First-principles data

1. NaOCN (space group R3m): r2SCAN meta-GGA frequency of the strongest IR mode 2270 cm-1, band strength A of the most intense IR absorption 951 km/mol, sum of IR intensities 1343 km/mol, largest ω_LO among the polar modes 2342 cm-1
2. AuTeI (space group P21/c, No. 14): HSE06+SOC ratio of electrical conductivity to relaxation time along the highest-conductivity axis at 600 K without doping 0.00029 ×10¹⁸ per Ω m s, ratio of electrical conductivity to relaxation time along the highest-conductivity axis at 900 K without doping 0.018 ×10¹⁸ per Ω m s, relaxation-time-normalized conductivity at 600 K (undoped, second-highest principal value) 0.00020 ×10¹⁸ per Ω m s, relaxation-time-normalized conductivity at 900 K (undoped, second-highest principal value) 0.013 ×10¹⁸ per Ω m s, intrinsic conductivity per relaxation time σ/τ at 600 K along the least conductive axis 6.7e-05 ×10¹⁸ per Ω m s, intrinsic conductivity per relaxation time σ/τ at 900 K along the least conductive axis 0.0054 ×10¹⁸ per Ω m s
3. double perovskite Sr2ZnWO6 (space group P21/c, No. 14), electrons in the conduction band: HSE06+SOC peak relaxation-time-normalized power factor at 300 K 16 ×10¹⁰ W/(m K² s), peak relaxation-time-normalized power factor at 600 K 25 ×10¹⁰ W/(m K² s), peak relaxation-time-normalized power factor at 900 K 25 ×10¹⁰ W/(m K² s)
4. MgZnPdO4 (space group Imma): r2SCAN meta-GGA specific heat at constant volume at 298 K 0.493 J g⁻¹ K⁻¹
5. TiCu2P (space group I41/amd, No. 141): r2SCAN meta-GGA relative increase in electrical resistivity with temperature at 300 K 0.39 % per K, electrical resistivity at 77 K 4.4 μΩ-cm, ρ_wire (8 nm, 300 K, best of three axes) 51 μΩ-cm, current-weighted carrier mean free path ℓ (300 K) 5.6 nm, Drude scattering time τ at 300 K 13 fs, electronic heat conductivity λ_e at 300 K by the Wiedemann–Franz–Lorenz law 19 W/m·K
6. KZn2(BO3)Br2 (space group R32, No. 155): r2SCAN meta-GGA electron Fröhlich coupling constant 2.64, conduction-band polaron binding energy 95 meV, effective mass of the electron polaron 0.76 m₀, hole polaron coupling constant (Froehlich alpha) 7.03, mean longitudinal optical phonon energy 35 meV
7. RuSeS (space group Pmn21): r2SCAN meta-GGA low-frequency dielectric constant 19.9
8. rocksalt SnS, holes in the valence band: HSE06+SOC Seebeck coefficient (1e+18 cm⁻³ doping, 900 K) -11 uV/K, Seebeck coefficient (1e+19 cm⁻³ doping, 900 K) 15 uV/K, Seebeck coefficient (1e+20 cm⁻³ doping, 900 K) 126 uV/K, Seebeck coefficient (1e+21 cm⁻³ doping, 900 K) 83 uV/K
9. Cu2CdGeSe3S (space group Cm, No. 8): r2SCAN meta-GGA hole effective mass in the Fröhlich model 0.67 m₀, Fröhlich effective mass for electrons 0.064 m₀
10. Bi3InSn2Se8 (space group C2/m, No. 12): r2SCAN and r2SCAN+rVV10 low-frequency dielectric constant 52.8
11. NiPdAs (space group P-62m): r2SCAN meta-GGA superconducting gap parameter Δ 0.13 meV, London penetration length 60 nm, coherence length ξ 400 nm, renormalized Sommerfeld coefficient γ_0(1 + λ_ep) 6.7 mJ/(K² mol of formula units), total density of states at E_F (spin up + spin down) 0.63 per eV per atom, plasma frequency 4.0 eV
12. C3H11AlOSi (space group C2/c, No. 15): r2SCAN+rVV10 (remark: without LO-TO splitting) highest phonon wavenumber at q = 0 (without LO–TO splitting) 3120 cm-1